Calculated properties

crystal	symmetry	system	method	theoretical bandgap energy [eV]	measured
Ta2CSb2	P-3m1, #164	-	r2SCAN	0.00	-
Sn(SO4)F2	P2_1/c, #14	-	G0W0 with spin-orbit coupling	6.08	-
ramsdellite TiO2	-	-	HSE06	4.14	TiO2 (phase not stated): band gap 3.0 eV (298 K)
Na2TaNbSe2S2	P-6m2	-	HSE06	0.73	-
SrLaHfTaO7	Imma, #74	-	HSE06	5.18	-
famatinite Ga3AlAs4	-	start: r²SCAN	GW (G0W0@r2SCAN)	1.84	Ga0.75Al0.25As (alloy, F-43m): band gap 1.81 eV (film, 300 K, direct, reflectivity)
BaCu6HgIn6O14	R-3, #148	-	HSE06	1.68	-
BiAl40N39	Cm, #8	-	r2SCAN	2.80	-
SnV2Br6	P312, #149	-	HSE06	3.06	-
MgCd2O3	P-3m1, #164	-	HSE06	2.08	-
Se16O31	P1, #1	-	r2SCAN+rVV10	1.38	-
In2P2Se3S5	Cm, #8	-	HSE06+D3	2.10	-